With a mean-field microkinetic model on optB88-vdW//rev-vdW-DF2 (worse than guessing on published processes), we obtain for thermal atomic layer deposition of NbSi$_{2}$ from Nb(CH$_{3}$)$_{3}$Cl$_{2}$, followed by SiCl$_{4}$ and then H$_{2}$, on the Si-terminated NbSi$_{2}$(10-12) surface (doses: 10 Pa for 2 s then 100 Pa for 10 s then 100 Pa for 10 s, with 5 s purges) (remark: this model missed its lab check; the model has no sink for the precursor's carbon, so any that stays limits growth; some by-products' volatility is assumed; saturation is unsure, as dense layers rebuild the surface; no growth of NbSi2, with solid C favoured; that may be false, as this functional puts deposition too far uphill; not yet steady) a net growth per cycle (GPC) of Nb at 200 °C of 0.00 atoms/nm² and a net growth per cycle (GPC) of Si at 200 °C of 0.00 atoms/nm².